| Crystal | Symmetry | Functional | Remark | Bulk modulus K [GPa] |
|---|---|---|---|---|
| InZr4MgC2 | P-6m2 | PET-MAD-S 1.6 (machine-learned potential) | doubtful: the cell is unstable against strain in DFT | 88 |
| Tl2MgCaBr6 | R-3 | MACE-MPA-0 (machine-learned potential) | - | 21 |
| VIrCo | P63/mmc | PBEsol | - | 305 |
| AgTi4SnC2 | P-6m2 | PBEsol | - | 144 |
| CdBe5Te6 | P31m | PBEsol | - | 56 |
| Zn3HgSeTe3 | Amm2 | MACE-MPA-0 (machine-learned potential) | - | 43 |
| LiRbSe | P4/nmm | LDA | - | 27 |
| Ga2Ag2Ba | I4/mmm | HSE06 | - | 49 |
| AlPd2Nb | P4/mmm | HISS | - | 194 |
| AlIn4As5 | R3m | MACE-MPA-0 (machine-learned potential) | - | 55 |
| SnNb2 | Cmmm | PBEsol | - | 165 |
| Bi2Ca2RbCs | P4mm | BLYP | - | 14 |